Calculated properties

With PBEsol, we obtain for the point defect Au_Co in hexagonal CoNi (P-6m2, No. 187) (sublattice concentration 1/18) a density of states N(E) averaged over approximately E_F ± 0.4 eV of 1.145 states/eV per atom, a spin polarization P close to the Fermi level of -70.03 %, a cell spin magnetic moment of 39.81 μ_B and a largest atomic spin magnetic moment of 1.666 μ_B. Calculations on the point defect P_S (site 1 of 2) in trigonal GeSSe (P3m1, No. 156) (doped with 25% phosphorus) with vdW-DF-C09 yield a density of states N(E) averaged over approximately E_F ± 0.4 eV of 0.272 states/eV per atom. Calculations on orthorhombic Zr₃NbO₈ (Pmm2, No. 25) with PW91 (remark: doubtful) yield a density of states N(E) averaged over approximately E_F ± 0.4 eV of 0.298 states/eV per atom. Calculations on Ag substituting for Pd in Sr2Pd2In (C2/c) (25% Ag) with PBE+SOC yield a density of states N(E) averaged over approximately E_F ± 0.4 eV of 0.529 states/eV per atom. Calculations on Ni3C (R-3c) with r2SCAN yield a density of states N(E) averaged over approximately E_F ± 0.4 eV of 0.562 states/eV per atom. Calculations on Ge substituting for Sb in CuPt-ordered In2AsSb (R3m) (1 in 7) with r2SCAN yield a density of states N(E) averaged over approximately E_F ± 0.4 eV of 0.136 states/eV per atom. Calculations on the point defect Sr_Ba in tetragonal BaFe₂PAs (I4mm, No. 107) (sublattice concentration 1/5) with PBEsol yield a density of states N(E) averaged over approximately E_F ± 0.4 eV of 0.702 states/eV per atom. With PBEsol, we obtain for TaCu (R-3m) a density of states N(E) averaged over approximately E_F ± 0.4 eV of 0.745 states/eV per atom. Calculations on the point defect In_Al in B2 NiAl (Pm-3m, No. 221) (sublattice concentration 1/16) with PBE yield a density of states N(E) averaged over approximately E_F ± 0.4 eV of 0.418 states/eV per atom. Calculations on the point defect Cr_Hf in trigonal WHfS₂Se₂ (P3m1, No. 156) (sublattice concentration 1/4) with rev-vdW-DF2 yield a density of states N(E) averaged over approximately E_F ± 0.4 eV of 0.207 states/eV per atom, a spin polarization P close to the Fermi level of 13.94 %, a cell spin magnetic moment of 2.256 μ_B and a largest atomic spin magnetic moment of 2.076 μ_B. Calculations on the neutral point defect v_C in rhombohedral HfNbC₂ (R-3m, No. 166) (supercell size: 28 atoms) with PBEsol yield a density of states N(E) averaged over approximately E_F ± 0.4 eV of 0.278 states/eV per atom. Calculations on a neutral Co vacancy in Co (Fm-3m) (27-atom cell) with PBEsol yield a density of states N(E) averaged over approximately E_F ± 0.4 eV of 1.148 states/eV per atom, a spin polarization P close to the Fermi level of -63.38 % and a largest atomic spin magnetic moment of 1.688 μ_B.